First-principles data

## cadmium zinc selenide CdZn₇Se₈ (space group F4̄3m, no. 216), Hᵢ defect
r²SCAN with HSE06 band edges results
(+1/-1) CTL above the VBM: 1.54 eV
(+1/-1) CTL below the CBM: 0.67 eV

## lanthanum gold germanide LaAuGe (space group P6₃mc, no. 186), (101̄0) face, terminated by Au (out of AuGe), with Ge (out of AuGe) and 2 La beneath
DFT-r2SCAN results
surface energy per unit area: 1.25 J m⁻²

## Y3TaO7 (space group C2221), F on O's site, site 8c at 0.18 0.37 0.54
r²SCAN with HSE06 band edges results
(+1/0) CTL above the VBM: 3.91 eV
(+1/0) CTL below the CBM: 1.23 eV

## tantalum nickel sulfide Ta₂Ni₃S₈ (space group Pbam, no. 55), F_S defect, Wyckoff position 4h (0.08, 0.36, 0.5)
DFT-HSE06 results
remark: further charges may be stable
(+1/0) CTL above the VBM: 0.30 eV
(+1/0) CTL below the CBM: 0.79 eV

## Ta₂V₀.₆₆₇Mg₀.₃₃₃O₆ (space group P4₂/mnm, no. 136), substitutionally disordered alloy
r²SCAN+U results
mean atomic volume: 11.5 Å^3/atom

## theta-Al₂O₃, (Hf_Al + Hf_Al) complex
DFT-HSE06 results
E_bind (positive if bound) for Fermi energy at the valence band edge: -0.40 eV
E_bind (positive if bound) for Fermi energy at mid-gap: -0.40 eV
E_bind (positive if bound) for neutral pair from neutral constituents: 0.95 eV

## magnesium mercury cadmium selenide MgHgCd₂Se₄ (space group I4̄2m, no. 121), Fe_Mg defect
r²SCAN+rVV10 with HSE06 band edges results
unpaired-electron count n_unp at a net charge of +1: 5
unpaired-electron count n_unp at a net charge of 0: 4

## cadmium beryllium telluride Cd₃BeTe₄ (space group P4̄3m, no. 215), (100) face, terminated by a half layer of Cd, with 2 Te beneath
r²SCAN+rVV10 results
surface relaxation Δz of the outer Cd atoms (relative to the slab center, outward positive): -1.40 Å

## calcite-type InBO₃ (space group R3̄c, no. 167), (101̄7) face, terminated by a half layer of InO₂, with BO beneath, from the bulk band edges
DFT-r2SCAN results
electron affinity: 3.99 eV

## CsScMo2O8 (space group P-3m1), Zr on Sc's site
r²SCAN with HSE06 band edges results
remark: further charges may be stable
ZPL energy for hole capture by the 0 charge state: 3.94 eV
lattice relaxation energy for hole capture by the 0 charge state: 1.05 eV
mean phonon energy ħω for hole capture at q = 0: 94 meV
lower limit of the Huang-Rhys parameter for hole capture at q = 0: 11.2
classical barrier height Eb for nonradiative h⁺ capture at q = 0: 1.98 eV
peak emission energy Eem for hole capture at charge 0 (if radiative): 2.89 eV

## Ag₂HgSiS₄ (space group Pmn2₁, no. 31), v_Hg defect, growth conditions giving the lowest defect formation energy
r²SCAN with HSE06 band edges results
defect formation energy E^f for a mid-gap Fermi level: 0.73 eV

## Pb₂(SO₄)F₂ (space group C2/c, no. 15), Tl_Pb defect, growth conditions giving the lowest defect formation energy
r²SCAN with HSE06 band edges results
energy of formation for net charge +1 with the electron chemical potential at the VBM: -0.56 eV
energy of formation for net charge 0 with the electron chemical potential at the VBM: 0.89 eV
energy of formation for net charge -1 with the electron chemical potential at the VBM: 1.77 eV

## zinc manganese tantalum oxide Zn₂MnTa₂O₈ (space group C2/c, no. 15), (010) face, terminated by 2 O, with Zn₂MnO₂ (out of Zn₂MnTa₂O₂), 2 Ta (out of Zn₂MnTa₂O₂) and 4 O beneath, from the bulk band edges
DFT-HSE06 results
electron affinity: 1.97 eV

## cesium chromium bromide Cs₃Cr₂Br₉ (space group P6₃/mmc, no. 194), (101̄0) face, terminated by a half layer of Cs, with Br beneath
r²SCAN+U+rVV10 results
surface energy per unit area: 0.18 J m⁻²

## TiW₅ intermetallic (space group Cmmm, no. 65), (110) face, Ti-terminated, with W beneath and, on the other side, W-terminated, with W, W, W and W beneath
DFT-r2SCAN results
mean specific surface energy: 3.56 J m⁻²
mean direction-averaged surface stress (tensile positive): 2.9 N/m

## Si₂N₂O (space group Cmc2₁, no. 36), (C_N + Al_Si) complex
DFT-HSE06 results
E_bind (positive if bound) for Fermi energy at mid-gap: -0.97 eV
E_bind (positive if bound) for Fermi energy at the conduction band edge: -1.49 eV
E_bind (positive if bound) for neutral pair from neutral constituents: 0.11 eV

## LuAgSn (space group P-62m), (10-10) surface, ending in LuAgSn over Ag
DFT-r2SCAN results
electron work function: 3.72 eV

## cubic GaAs, (Liᵢ + Be_Ga) complex
DFT-r2SCAN results
E_bind (positive if bound) for Be_Ga′ + Liᵢ• ⇌ (Be_Ga-Liᵢ)×: 0.31 eV

## copper mercury aluminum telluride CuHg₂AlTe₄ (space group Pmn2₁, no. 31), (100) face, Hg₂Te₂-terminated, with CuAlTe₂ beneath, from the bulk band edges
r²SCAN+rVV10 results
E_vac − E_VBM: 4.86 eV

## BaVOF₄ (space group Fdd2, no. 43), (110) face, OF-terminated, with F beneath
r²SCAN+U results
computed forbidden gap width at the crystal surface: 1.68 eV

## barium strontium arsenide BaSr₂As₂ (space group P3̄m1, no. 164)
r²SCAN+rVV10 with HSE06 band edges results
p-type pinning level above the valence band edge: 0.59 eV

## ordered zinc-blende SiGe, zinc interstitial migration, 2+ charge state
DFT-HSE06 results
migration energy Em for 3D transport: 0.39 eV

## wurtzite AlN (space group P6₃mc, no. 186), (Ge_Al + Ge_Al) complex
DFT-HSE06 results
remark: the host may rearrange around Ge_Al–Ge_Al(-2)
E_bind (positive if bound) for Fermi energy at the conduction band edge: 0.09 eV

## barium lanthanum zinc oxide BaLa₂ZnO₅ (space group I4/mcm, no. 140), K_Ba defect
DFT-HSE06 results
remark: further charges may be stable
(+1/-1) CTL above the VBM: 0.41 eV
(+1/-1) CTL below the CBM: 4.24 eV